Simulation summary

r2SCAN run on monoclinic Tb6As5 (C2/m) finished: enthalpy of formation = -1.64 eV per atom
r2SCAN run on rhombohedral Sc5C (R-3m) finished: enthalpy of formation = -0.25 eV per atom
r2SCAN run on Ca4Al6O13 (I-43m) finished: enthalpy of formation = -3.30 eV per atom
r2SCAN run on hexagonal Hf3Cu4Si2 (P-62m) finished: enthalpy of formation = -0.53 eV per atom